Computed values

* rock-salt MgO, Hf-for-Mg substitution, 1-in-27 replacement: r²SCAN ΔE_sub 5.00 eV